First-principles data

With DFT-r2SCAN, we obtain for ordered Sn0.0625Si0.25Ge0.6875 (Pm, no. 6) an average distance between Sn and its 4 nearest neighbours of 2.553 Å and an average distance between Si and its 4 nearest neighbours of 2.427 Å.
With DFT-PBE, we obtain for Mg2SnGeO4 (Pm) an average distance between Sn and its 4 nearest neighbours of 2.190 Å and an average distance between Ge and its 4 nearest neighbours of 2.092 Å.